DFT results

Within r²SCAN+rVV10 with HSE06 band edges, vanadium (V, which isn't a vacancy) on As's site in monoclinic As2Se3 in P21/c (on the 4e site with 3 Se neighbours at a mean 2.42 Å) (remark: a further charge may be stable; this method missed its lab check) is found to have a highest stable charge state of 1 e and a lowest stable defect charge state of -1 e.

A K substitutional on Si in HfSiO4 in I41/amd was studied in r²SCAN with HSE06 band edges, where its highest stable charge state equals 3 e and its lowest stable defect charge state equals -3 e.